## pair of bare Mo(110) and, as its reference, amorphous SiO$_{2}$ with 4.1 OH/nm², initial uptake of MoOF4 after the inhibitor aniline (100 Pa; a layer with a one-molecule gap in each cell wherever it stays), at 10 Pa precursor
transition-state theory on optB88-vdW//r²SCAN+rVV10 (no better than guessing on published processes) results
remark: r2SCAN+rVV10 missed its lab check on sticking probabilities; first steps on ideal surfaces, not a film's selectivity; one patch of a glass that a learned potential made; the slab has a lower form; this approach missed its lab check on selectivity; uptake on Mo(110) may be too high
log10 of the uptake rate ratio of Mo(110) to SiO$_{2}$ at 250 °C: 0.1
log10 of the uptake rate ratio of Mo(110) to SiO$_{2}$ at 400 °C: 0.8
log10 of the uptake rate ratio of Mo(110) to SiO$_{2}$ at 550 °C: 1.5